First-principles data

ordered W0.5Mo0.5SeS (space group P-6m2), 2:2 superlattice / PBE+D3(BJ) (remark: doubtful) / static dielectric constant ε_0: 14
NaCl-type silver chloride / BLYP / static dielectric constant ε_0: 20; vs experiment: static permittivity = 11.2 (298 K)